When a sheet of As2Sb2Br3Cl3I6 is calculated with r2SCAN meta-GGA, the energy of mixing from AsSbCl3I3 and AsSbBr3I3 as such sheets is 0.976 meV/atom.

When a sheet of As2Sb2Br5ClI6 is calculated with SevenNet-l3i5 (machine-learned potential), the energy of mixing from AsSbCl3I3 and AsSbBr3I3 as such sheets is 0.232 meV/atom.

When a sheet of AsSbBrCl2I3 is calculated with GGA-PBE, the energy of mixing from AsSbCl3I3 and AsSbBr3I3 as such sheets is 1.113 meV/atom.